According to DFT (r2SCAN), a Ga atom (bonded to 4 O; 2.44 Å from the defect) at interstitial H (charge -1; as a hydroxyl; nearest metals Zn at 2.4 Å, Ga at 2.4 Å, Ga at 2.5 Å, Ga at 2.6 Å and In at 2.7 Å) in amorphous InGaZnO4 of low density (5.53 g/cm³) (remark: not checked against measurements; a learned potential made the glass; metals trap two of the electrons, and in HSE06 such forms are almost never as stable as charge +1; includes a lasting rearrangement of the glass; without the cell's charged background, about 0.2 eV higher per unit of positive charge; with the core hole its sign may differ) has an initial-state chemical shift of the Ga 1s binding energy from its mean in the defect-free film of 0.00 eV and an initial-state Ga 1s core-level binding energy shift relative to the same atom in the defect-free structure of 0.04 eV.